Simulation summary

Within r2SCAN, orthorhombic SnTeO₄ [Pnc2] is found to have an average volume of tin atoms by Bader partitioning of 10.5 Å^3, an average volume of tellurium atoms by Bader partitioning of 14.6 Å^3 and an average volume of oxygen atoms by Bader partitioning of 13.7 Å^3.

tetragonal RbIn₄ [I4/mmm] was studied in r2SCAN, where its average volume of rubidium atoms by Bader partitioning equals 27.7 Å^3 and its average volume of indium atoms by Bader partitioning equals 31.8 Å^3.

Within r2SCAN, monoclinic NbW₄ [C2/m] is found to have an average volume of niobium atoms by Bader partitioning of 13.8 Å^3 and an average volume of tungsten atoms by Bader partitioning of 16.8 Å^3.

monoclinic Y₂Mn₄Al₃C₃ [C2/c] was studied in r2SCAN, where its average volume of yttrium atoms by Bader partitioning equals 14.1 Å^3, its average volume of manganese atoms by Bader partitioning equals 12.0 Å^3, its average volume of aluminum atoms by Bader partitioning equals 18.3 Å^3 and its average volume of carbon atoms by Bader partitioning equals 11.8 Å^3.

tetragonal Ba₅Ga₂As [I4/mcm] was studied in r2SCAN, where its average volume of barium atoms by Bader partitioning equals 34.6 Å^3, its average volume of gallium atoms by Bader partitioning equals 40.7 Å^3 and its average volume of arsenic atoms by Bader partitioning equals 49.9 Å^3.

tetragonal CaAg₆Ga₂ [P4/mmm] was studied in r2SCAN, where its average volume of calcium atoms by Bader partitioning equals 14.7 Å^3, its average volume of silver atoms by Bader partitioning equals 19.2 Å^3 and its average volume of gallium atoms by Bader partitioning equals 20.3 Å^3.

rhombohedral CaAu₂Zn₂Ga₂ [R3̄m] was studied in r2SCAN, where its average volume of calcium atoms by Bader partitioning equals 14.1 Å^3, its average volume of gold atoms by Bader partitioning equals 26.6 Å^3, its average volume of zinc atoms by Bader partitioning equals 14.8 Å^3 and its average volume of gallium atoms by Bader partitioning equals 18.8 Å^3.

rhombohedral MgNb₃Fe₈ [R3m] was studied in r2SCAN, where its average volume of magnesium atoms by Bader partitioning equals 5.3 Å^3, its average volume of niobium atoms by Bader partitioning equals 15.6 Å^3 and its average volume of iron atoms by Bader partitioning equals 13.9 Å^3.

Within r2SCAN+U, cubic Sr₂MnFeO₆ [Fm3̄m] is found to have an average volume of strontium atoms by Bader partitioning of 15.0 Å^3, an average volume of manganese atoms by Bader partitioning of 6.6 Å^3, an average volume of iron atoms by Bader partitioning of 6.7 Å^3 and an average volume of oxygen atoms by Bader partitioning of 11.8 Å^3.

Within r2SCAN, orthorhombic Zr₂NbAl [Cmcm] is found to have an average volume of zirconium atoms by Bader partitioning of 17.4 Å^3, an average volume of niobium atoms by Bader partitioning of 22.9 Å^3 and an average volume of aluminum atoms by Bader partitioning of 21.6 Å^3.

hexagonal thallous phosphate (Tl₃PO₄) [P6₃] was studied in r2SCAN, where its average volume of thallium atoms by Bader partitioning equals 32.0 Å^3, its average volume of phosphorus atoms by Bader partitioning equals 2.9 Å^3 and its average volume of oxygen atoms by Bader partitioning equals 15.1 Å^3.

cubic ZrIrBi [F4̄3m] was studied in r2SCAN, where its average volume of zirconium atoms by Bader partitioning equals 15.1 Å^3, its average volume of iridium atoms by Bader partitioning equals 25.9 Å^3 and its average volume of bismuth atoms by Bader partitioning equals 25.9 Å^3.

Within r2SCAN, Sr2Au3Ga4Ge [P-4m2] is found to have an average volume of strontium atoms by Bader partitioning of 19.0 Å^3, an average volume of gold atoms by Bader partitioning of 27.7 Å^3, an average volume of gallium atoms by Bader partitioning of 17.4 Å^3 and an average volume of germanium atoms by Bader partitioning of 22.8 Å^3.

monoclinic Pd₆Zn₂Bi [C2/m] was studied in r2SCAN, where its average volume of palladium atoms by Bader partitioning equals 16.8 Å^3, its average volume of zinc atoms by Bader partitioning equals 11.6 Å^3 and its average volume of bismuth atoms by Bader partitioning equals 20.9 Å^3.

Within r2SCAN, hexagonal Ni₁₂Pd₂Si₇ [P6̄] is found to have an average volume of nickel atoms by Bader partitioning of 11.0 Å^3, an average volume of palladium atoms by Bader partitioning of 15.1 Å^3 and an average volume of silicon atoms by Bader partitioning of 10.6 Å^3.

Within r2SCAN+rVV10, monoclinic Y₂In₃PaTe₆ [C2/m] is found to have an average volume of yttrium atoms by Bader partitioning of 17.0 Å^3, an average volume of indium atoms by Bader partitioning of 29.5 Å^3, an average volume of protactinium atoms by Bader partitioning of 24.3 Å^3 and an average volume of tellurium atoms by Bader partitioning of 42.6 Å^3.